DFT results

Formula & Space group & Case & Functional & Result & experiment \\
\hline
orthorhombic Ga$_{3}$PSe$_{3}$ & C222$_{1}$, No. 20 & - & r2SCAN+rVV10 & volume 23.1 Å³/atom & - \\
monoclinic yttrium zinc fluoride (Y$_{2}$ZnF$_{8}$) & P2$_{1}$/c, No. 14 & - & r²SCAN & shear modulus 40 GPa; Young's modulus 104 GPa & - \\
YPd & Pm-3m & - & r²SCAN & bulk modulus 97 GPa & - \\
Na4Li11Sr8CuSi8O32 & I-4 & - & r²SCAN & density 3.73 g/cm³; energy above competing phases 38 meV/atom; cohesive energy 5.41 eV/atom & - \\
rhombohedral titanium tungsten carbide (TiWC$_{2}$) & R-3m, No. 166 & - & r²SCAN & density 10.48 g/cm³; energy above competing phases 72 meV/atom; cohesive energy 7.51 eV/atom; states at Fermi level 0.16 per eV per atom & - \\
rhombohedral manganese cobalt platinum boride (Mn$_{2}$Co$_{8}$Pt$_{10}$B) & R-3m, No. 166 & - & r²SCAN & bulk modulus 210 GPa & - \\
Co2WAl & Fm-3m & (211) surface & r²SCAN & work function 4.40 eV & - \\
YScO3 & P63cm & - & r²SCAN & magnetic moment 0.00 μB/atom & - \\
(010)-oriented monoclinic Ba$_{2}$Ca$_{3}$O(O$_{2}$)$_{4}$ surface & C2, No. 5 & - & r²SCAN & surface energy 0.67 J/m2 & - \\
ZnCrO4 & I-4 & - & HSE & calculated band gap 3.90 eV & - \\
monoclinic barium cadmium silicide (Ba$_{3}$CdSi$_{2}$) & P2$_{1}$/c, No. 14 & (10-2) surface plane & the study of adsorption in HSE06 (starting from r2SCAN's structures) & adsorption energy of O by HSE06 -1.50 eV; adsorption energy of O less that of S by HSE06 0.77 eV & - \\
cubic TiSi$_{15}$C$_{16}$ & I-43m, No. 217 & - & r²SCAN & bulk modulus 222 GPa & - \\
spinel ZnGa2O4 & Fd-3m & - & r2SCAN+rVV10 & density 6.23 g/cm³; energy above competing phases -61 meV/atom; cohesive energy 4.81 eV/atom & density = 6.17 g/cm³ (spinel, single crystal) \\
rhombohedral LuMo(PO$_{4}$)$_{3}$ & R-3, No. 148 & - & HSE & calculated band gap 3.00 eV & - \\
cubic ruthenium gallium germanide (Ru$_{2}$GaGe) & Fm-3m, No. 225 & - & r²SCAN & magnetic moment 0.00 μB/atom & - \\
orthorhombic vanadium nickel silicide (VNiSi) & Pnma, No. 62 & - & r²SCAN & formation energy -0.62 eV/atom & - \\
(111)-oriented cubic intermetallic ScNi$_{4}$Sn surface & F-43m, No. 216 & spin-restricted & r²SCAN & surface energy 1.65 J/m2 & - \\
(01-18)-oriented rhombohedral Ti$_{3}$VC$_{3}$N surface & R3m, No. 160 & - & r²SCAN & surface energy 1.58 J/m2 & - \\
trigonal Ti$_{9}$(SH)S$_{17}$ & P3m1, No. 156 & - & r²SCAN & magnetic moment 0.00 μB/atom & - \\
Nd2IrAg & P21/m & - & r²SCAN & shear modulus 22 GPa; Young's modulus 59 GPa & - \\
trigonal lithium titanium nitride (Li$_{2}$Ti$_{4}$N$_{5}$) & P-3m1, No. 164 & - & r²SCAN & density 3.90 g/cm³; energy above competing phases 26 meV/atom; cohesive energy 5.78 eV/atom; states at Fermi level 0.33 per eV per atom & - \\
(11-24)-oriented hexagonal intermetallic MnIrGa surface & P6$_{3}$/mmc, No. 194 & - & r²SCAN & surface energy 1.50 J/m2 & - \\
rhombohedral intermetallic ThNi$_{3}$ & R-3m, No. 166 & - & r2SCAN+rVV10 & bulk modulus 158 GPa & - \\
orthorhombic lutetium fluoride & - & - & r²SCAN & bulk modulus 80 GPa & - \\